Computed values

1. a bilayer of H-MoSTe (Te-Mo-S from the bottom) on MoSe2 in AbA AbA stacking, sites lettered from the bottom, anions in capitals, strained to a common lattice: optB86b-vdW (remark: not checked against measurements; sensitive to the choice of valence shells) ΔE_tot w.r.t. AbA BcB stacking 67.15 meV per unit cell, vertical separation between the closest atomic planes of neighboring layers 3.957 Å
2. WSSe bilayer (SWSe/SeWS from the bottom) with AbA AbA registry, strain: +2% biaxial, stacking order: bottom → top, anions: uppercase: rev-vdW-DF2 (remark: not checked against measurements; sensitive to the choice of valence shells) ΔE_tot w.r.t. AbA BcB stacking 70.64 meV per unit cell, vertical separation between the closest atomic planes of neighboring layers 3.809 Å